Compound & System & Functional & Remark & Common logarithm of the net per-site reaction rate in s⁻¹ at 150 °C, competition from other reactions ignored & Common logarithm of the net per-site reaction rate in s⁻¹ at 250 °C, competition from other reactions ignored & Common logarithm of the net per-site reaction rate in s⁻¹ at 350 °C, competition from other reactions ignored \\
\hline
methylated amorphous SiO2 with 2.8 Si-CH3/nm² and 1.4 OH/nm² (model of SiOCH) & reaction Ru(PhEt)(Et-chd) → Ru(PhEt)* + Et-chd (Ru(PhEt)(Et-chd) = (1-ethyl-1,4-cyclohexadiene)(ethylbenzene)ruthenium) at a full inhibitor layer of (dimethylamino)trimethylsilane (bound by SiMe3(NMe2) + H* → SiC3H9* + C2H7N; 0.7 per nm²), 1.45 nm² cell, gas at 10 Pa & transition-state theory on r2SCAN+rVV10 & not checked against measurements; crowded by its periodic images; no saddle was found; one patch of a glass that a learned potential made; the products lie above the transition state; the slab may have a lower form; with estimated vibrations & -38.2 & -30.9 & -25.9 \\